{"compound": "ordered Ta0.25Nb0.75Se2", "system": "two-dimensional crystal", "method": "PBEsol", "remark": "doubtful: the cell and its end members may not have kept one structure", "alloy formation energy referenced to the corresponding TaSe2 and NbSe2 sheets [meV per atom]": -1.441}